Simulation summary

Calculations on the (010) surface of LaTl5Te4 (C2/m) (6.9 Å film) with r²SCAN yield a mean nearest-neighbor separation of 3.171 angstrom, a slab thickness between the outermost nuclei of 6.008 angstrom and a minimum atomic pair distance r$_{min}$ of 3.040 angstrom.
With HSE, we obtain for the AgZnVO$_{4}$(100) surface (I$\bar{4}$) (film 7.6 angstroms in thickness) a mean nearest-neighbor separation of 1.800 angstrom, a slab thickness between the outermost nuclei of 7.357 angstrom and a minimum atomic pair distance r$_{min}$ of 1.629 angstrom.